Computed values

Formula, Symmetry, System, Method, Remark, Result
zircon (ZrSiO₄), -, "interstitial Mn diffusion, path: the lowest for long-range travel along one line, charge +3", hybrid DFT (HSE06), the supercell may bias an open shell's anisotropy; not checked against measurements, slope of the migration barrier with tensile biaxial strain in the (001) plane -48 meV/%; slope of the migration barrier with tensile strain under uniaxial stress along [100] -23 meV/%
Sb2Te3, -, "recoiling Te atom, tetradymite structure, bonded to 3 Sb, 140-atom cell at 0 K, at r2SCAN+rVV10's lattice, kicked along [-1 0.34 0.66 -0.45], 100° from pointing at a bonded neighbour, on a line that passes 1.7 Å from the Te atom 3.5 Å ahead", r2SCAN molecular dynamics, "not checked against measurements; the damage lies in a narrow window, as a stronger kick left none; from the kinematics of one head-on collision with a free atom", minimum Xe ion energy to give the threshold recoil (for any lasting damage) 16.4 eV; minimum electron energy to give the threshold recoil (for any lasting damage) 601 keV
hexagonal La₂O₃, P3̄m1, "Al incorporated on the La sublattice paired with the O vacancy, charge -2, spin 1, on the O site with 4 La at a mean 2.39 Å, about C1 symmetry, nucleus: La with 7 O at 2.32 to 2.73 Å, 6.76 Å from the atom with the most spin", DD-PBE0 on HSE06 geometries, "hardly checked against measurements for such a metal; the ground state is unsure; probably depends on the cell's size; the orbital term is left out, and may be large; the isotropic part lacks core polarization", isotropic ¹³⁹La hyperfine coupling a 16.2 MHz; axial ¹³⁹La hyperfine coupling b (A∥ = a + 2b) -0.29 MHz
Ga substituting for Ru in amorphous Ru₈₀P₂₀, -, mean value over the sites sampled, DFT (r2SCAN), not checked against measurements; a learned potential made the glass; some hops end in hardly any well; sites were chosen for an easy hop of the host's atom, barrier to hop into a neighbouring Ru vacancy 0.42 eV
tungstenite (WS₂), P6₃/mmc, "C incorporated on the S sublattice paired with N incorporated on the S sublattice, 2H polytype, at the measured lattice, charge -1, C3v symmetry, local vibrational mode: the 2nd highest of 4, shared by the defect's C and N", DFT-PBEsol, -, harmonic wavenumber 670 cm-1
MoP, P-6m2, "free-standing 1.66 nm diameter [10-10] nanowire, 84 atoms per repeat, as Mo42P42, 300 K, current along the wire", PBEsol on rescaled r2SCAN geometries, not checked against measurements; functionals differ widely on its moments, ballistic conductance 5.49 G₀; ballistic conductance per cross-sectional area 0.200 ×10¹⁵ S/m²; ratio to the bulk's ballistic conductance per area 0.322; ratio to the bulk's conductivity (at the same constant relaxation time) 0.0545
Mo(110) covered by half a monolayer of O in 3-fold hollow sites with (2×1) periodicity, -, "band of the scissor of NH2 bonded to Mo and N (one mode per cell) at the reacting site after the step N2H4 → NHNH2* + H* (N2H4 dissociates at a bond to H), computational cell 1.1 nm² in area", r2SCAN+rVV10, not checked against measurements; the product may have lower forms, "infrared intensity (per cell, field normal to the surface) 18 km/mol"
amorphous gallium zinc oxide with an atomic Ga:Zn ratio of 1:1, -, "Ga atom (neighbours O at 1.83, 1.85, 1.86 and 1.88 Å; nearest metal Zn at 3.01 Å; 6.36 Å from the defect) at an O vacancy holding one H (charge 0; as H on metal; the missing O was bonded to 2 Ga and 2 Zn; nearest metals Zn at 1.8 Å, Ga at 2.1 Å, Zn at 2.6 Å, Ga at 2.8 Å and Zn at 3.1 Å)", HSE06 on r2SCAN geometries, a learned potential made the glass; it may ionize in a larger cell; this form is never the stable one in HSE06, net s spin on the atom (in its PAW sphere) 0.004 electrons; net p spin on the atom (in its PAW sphere) -0.001 electrons; net d spin on the atom (in its PAW sphere) 0.000 electrons
the reaction Si3H8* → SiH3SiHSiH3* + H* on Co/Si-terminated CoSi(100) precovered with 1.9 (EtCp) per nm², -, 1.56 nm² cell, rev-vdW-DF2, "this method missed its lab check on clean surfaces' barriers; the barrier may be too high, as the path starts above the reactants' lowest state", reverse activation barrier from the separately adsorbed products 0.95 eV; energy of the transition state relative to the gas-phase reactant -2.37 eV
second transition state in the aqueous cleavage of the Ge-Ge bond of Ge(OH)3-GeH3 (a cluster model of germanium) by F⁻ with NH4⁺, -, "3 further explicit waters, etchant at 1 mol/L, its parts already together, associative path; at this point: Ge-Ge breaks", B3LYP-D4/C-PCM, -, Ge-Ge distance (bond to the leaving group) 3.621 Å; magnitude of the imaginary frequency 45 cm-1
In₂O₃ in the amorphous phase, -, "O atom (bonded to 4 In; 2.73 Å from the defect) at an O vacancy holding two H (charge 0; as two H on metals; the missing O was bonded to 4 In; nearest metals In at 2.0 Å, In at 2.2 Å, In at 2.3 Å, In at 2.4 Å and In at 3.3 Å)", LAK on r2SCAN geometries, such values missed their lab check; a learned potential made the glass, quadrupole coupling C_Q of ¹⁷O 1.30 MHz
gaseous Ir(hfac)(CO)2, -, name: dicarbonyl(hexafluoroacetylacetonato)iridium, binary-encounter-Bethe (BEB) theory on G0W0 levels//ωB97X-D3(BJ), not checked against measurements, total electron-impact ionization cross section at 70 eV 28.6 Å²; total electron-impact ionization cross section at 100 eV 29.7 Å²; total electron-impact ionization cross section at 200 eV 26.0 Å²; total electron-impact ionization cross section at 500 eV 16.6 Å²; total electron-impact ionization cross section at 1000 eV 10.4 Å²
cyclo-CH(SiH)CHCHCHCH_ads at the Si/Ti-terminated Ti₅Si₃(0001) surface, -, -, rev-vdW-DF2, "the program warned about an electronic state; some starts fell apart, so it may be short-lived", longest C-C bond length within the adsorbate 1.52 Å
the aqueous cleavage of the Si-N bond of Si(OH)2F-NHSiH3 (a cluster model of silicon nitride) by HF with H3PO4, -, "3 further explicit waters, etchant at 1 mol/L, its parts already together, an alternative to the lowest path found, associative path", ωB97M-V/SMD//B3LYP-D4, this method missed its lab check; ωB97M-V's Si-N barriers are far below those from measured etch rates, Gibbs energy barrier at 25 °C (largest rise from the reactants or any minimum reached first) 56.0 kJ/mol
Si₃N₄/GaN (polar faces), -, N atom (bonded to 4 Ga at 1.91 to 2.00 Å; 2.3 Å from the defect's centre; 6.0 Å into the GaN from the interface at the N face (000-1) of GaN) at interstitial H (charge -1; 4.7 Å into the GaN from the interface at the N face (000-1) of GaN) in a stack, PBEsol ΔSCF on HSE06 geometries, atoms' shifts narrowly missed their lab check; one small model of the interface, core-level N 1s binding-energy shift (relative to the same atom without the defect) -0.57 eV; initial-state part of the N 1s shift (relative to the same atom without the defect) -0.53 eV; final-state (screening) part of the N 1s shift (relative to the same atom without the defect) -0.04 eV
W(001)/o-Hf₀.₅Zr₀.₅O₂/W(001) capacitor with an excess of 6.0 O/nm², -, Zr atom (bonded to 7 O at 2.04 to 2.49 Å; 2.9 Å from the defect's centre; 2.4 Å into the orthorhombic Hf0.5Zr0.5O2 from the electrode's outer plane that the polarization points towards) at a W vacancy (in the electrode's outer plane that the polarization points towards) in a stack, LAK ΔSCF on r2SCAN geometries, "atoms' shifts narrowly missed their lab check; one small model of the interface; the stack has a lower, rebuilt form; includes a wider rearrangement of the stack; atoms move off their sites; without the defect, a final state screened by an electron from the metal, up to 1 eV under the poorly screened one; a final state screened by an electron from the metal, up to 1 eV under the poorly screened one", core-level Zr 3d binding-energy shift (relative to the same atom without the defect) 0.79 eV
ordered Hf₀.₅Zr₀.₅O₂, Pc, "La incorporated on the Hf sublattice paired with N incorporated on the O sublattice, polar orthorhombic phase, Hf and Zr in alternate (001) planes, charge +1, spin 1/2, on the O site with 2 Hf and 2 Zr at a mean 2.19 Å, about C1 symmetry, nucleus: Zr with 7 O at 2.00 to 2.38 Å and 1 N at 2.15 Å, 2.15 Å from the atom with the most spin", r2SCAN on HSE06 geometries, this charge is never the stable one; the isotropic part lacks core polarization; in a test radical the isotropic part was over 25% off the all-electron value, axial ⁹¹Zr hyperfine coupling b (A∥ = a + 2b) -0.47 MHz
HfC, Fm-3m, "Co migration by the vacancy mechanism, on C's site, paired with a vacancy of C", DFT (r2SCAN), -, magnetic moment of Co (in the lowest state) 1.55 μB; relaxation volume (in the lowest state) 11.2 Å³; shortest Co-Hf distance (in the lowest state) 2.50 Å
Al3Sc, Pm-3m, "Br trapped at a vacancy of Al, Br next to 4 Sc and 8 Al", r2SCAN+rVV10 on rescaled r2SCAN geometries, not checked against measurements, "binding energy of interstitial Br to the vacancy (positive if they attract, without zero-point energy) 3.79 eV; binding energy of interstitial Br to the vacancy (positive if they attract, with zero-point energy from r2SCAN) 3.79 eV"
ordered Mg₀.₅Zn₀.₅O, Pmc2₁, "Cd incorporated on the Mg sublattice, ordered phase of the alloy", DFT (r2SCAN), -, unpaired electrons (charge +1) 1; unpaired electrons (charge 0) 0.0
monoclinic (P21/c) HfO2 with Al on 6.25% of the cation sites and Nb on 6.25% of the cation sites, -, "clamped to the polar phase's (001) plane at -2% biaxial strain, in its own lowest orientation, one quasi-random Hf28Al2Nb2O64 cell", r2SCAN+rVV10, not checked against measurements, energy relative to the polar Pca21 film -38.9 meV per formula unit
amorphous gallium zinc oxide with an atomic Ga:Zn ratio of 5:1, -, "O atom (bonded to 2 Ga and 2 Zn; 3.89 Å from the defect) at an O vacancy (charge 0; the missing O was bonded to 3 Ga; nearest metals Ga at 1.5 Å, Ga at 1.6 Å, Ga at 2.3 Å, Ga at 3.4 Å and Ga at 3.4 Å)", HSE06 on r2SCAN geometries, such values missed their lab check; a learned potential made the glass, quadrupole coupling C_Q of ¹⁷O 3.11 MHz
Co substituting for Si at the coincidence interface of tetragonal MoSi2(110) with β-Si3N4(0001), -, "substituting on the most compressed Si site, one solute atom per 0.53 nm², matched at 3:1 surface cells, rotated by 29.9°, Si3N4 strained by 3.1% and 2.8%", DFT (r2SCAN), "not checked against measurements; an idealized interface, with no sites tried inside the Si3N4", segregation energy from a substitutional site in bulk MoSi2 (negative if bound) -0.71 eV
pristine Cu₂O(111), -, "O atom (in C11H19O2; bonded to C, and to Cu of the surface; one of 2 alike) of reacted 2,2,6,6-tetramethyl-3,5-heptanedione (enol) (split into C11H19O2 (on Cu) and H (on O)), surface coverage 0.81 nm⁻²", HSE06 ΔSCF on r2SCAN+rVV10 geometries, "not checked against measurements; another termination may be more stable; the surface is metastable, as it has a lower form; includes a rearrangement of the slab; other products may be lower; less sure, as electrons probably drifted into a level that the hole pulls down", core-level O 1s binding-energy shift (relative to O bonded to C in gaseous Hthd) -0.19 eV
"hydroxylated monoclinic HfO2(-111), with 2.3 terminal OH and 2.3 bridging OH per nm²", -, "Si atom (in C4H11O3Si; bonded to 3 O, and to 2 O of the surface) of the adsorbed product of the step O-Si(OEt)3* + H2O → O-Si(OH)(OEt)2* + EtOH (earlier: Si(OEt)4 binds at O-H and loses OEt as EtOH), coverage 0.76 per nm²", r2SCAN ΔSCF on r2SCAN+rVV10 geometries, not checked against measurements; the product may have lower forms, core-level Si 2p3/2 binding-energy shift (relative to Si bonded to 4 O in gaseous Si(OEt)4) -0.25 eV; initial-state part of the Si 2p3/2 shift (relative to Si bonded to 4 O in gaseous Si(OEt)4) 1.03 eV; final-state (screening) part of the Si 2p3/2 shift (relative to Si bonded to 4 O in gaseous Si(OEt)4) -1.28 eV
hydrogen interstitial (H_i) in a-In-Sn-Zn-O with In:Sn:Zn = 3:1:2, -, mean of the samples, HSE06 (relaxed in HSE06) + transition-state theory with r2SCAN prefactors, "a learned potential made the glass; the activation energy is too high, to judge by measurements on In-Ga-Zn oxides", "log10 of the defect's diffusivity in cm²/s (charge +1, at 100 °C) -16.6; log10 of the defect's diffusivity in cm²/s (charge +1, at 200 °C) -13.5; log10 of the defect's diffusivity in cm²/s (charge +1, at 300 °C) -11.5; log10 of the defect's diffusivity in cm²/s (charge +1, at 400 °C) -10.1"
reaction in which H₂O₂ in water oxidizes the silicon–germanium bond of the SiGe model cluster Si(OH)₂F-GeH₃, -, "3 extra explicit H2O, [etchant] = 1 M, multistep oxidation pathway", r2SCAN-D4/SMD//B3LYP-D4, "this method missed its lab check; in ωB97M-V/SMD it lies below a neighboring minimum, so is no barrier from that side", "Gibbs energy of the first transition state relative to the separated reactants (Si-O forms and H transfer, 25 °C) 33.6 kJ/mol"
otherwise adsorbate-free Ge(001)-(2×1), -, "reaction BCl* → B* + Cl* (decomposition of an adsorbed fragment; the group's Cl moves to a surface Ge atom that is two bonds from its site) bridging the two atoms of one dimer (Ge and Ge), slab model with a 2.56 nm² lateral cell", transition-state theory on HSE06-D3(BJ)//r2SCAN+rVV10, r2SCAN+rVV10 missed its lab check on barriers, log10 of the rate constant of crossing the barrier in s⁻¹ (300 °C) 2.0; log10 of the rate constant of crossing the barrier in s⁻¹ (400 °C) 3.6; log10 of the rate constant of crossing the barrier in s⁻¹ (500 °C) 4.8
"OH_ads → H_ads + O_ads on O-precovered Ir(211), with 9.1 × 10^14 O atoms/cm² already on the surface", -, slab area 1.09 × 10⁻¹⁴ cm² per cell, RPBE//rev-vdW-DF2, "the layer has a lower arrangement that the search missed; the layer rearranges into a higher form than its reference, and a lower one may exist; the search may have missed a lower arrangement of the layer", "energy of the transition state less that on the clean surface, both relative to the gas 1.32 eV"
cleavage of AlClF₂* into AlF₂* + Cl* on a D0₂₃ ZrAl₃(110) slab terminated by Al, -, -, r2SCAN+rVV10//rev-vdW-DF2, the same calculation in rev-vdW-DF2 missed its lab check, activation barrier from the adsorbed reactant 0.37 eV; energy of the transition state relative to the gas-phase reactant -2.19 eV
amorphous indium gallium oxide with an atomic In:Ga ratio of 2:1, -, "O atom (of a hydroxyl; neighbours In at 2.09 Å (which has 5 O), In at 2.12 Å (6 O); H at 0.981 Å; 0.98 Å from the defect) at an O vacancy holding two H (charge +2; as one H on metal and a hydroxyl; the missing O was bonded to 2 In and 2 Ga; nearest metals Ga at 1.9 Å, In at 2.2 Å, In at 2.3 Å, Ga at 3.3 Å and Ga at 3.5 Å)", DFT (r2SCAN), "such values missed their lab check; a learned potential made the glass; the sign means little, as η is near 1", quadrupole coupling C_Q of ¹⁷O 6.26 MHz; field-gradient asymmetry η 0.86
Al1 C1 Ta2, P6₃/mmc, interstitial Au atom, DFT (r2SCAN), -, magnetic moment of Au 0 μB; relaxation volume 16.0 Å³; shortest Au-Al distance 2.31 Å; shortest Au-Ta distance 2.85 Å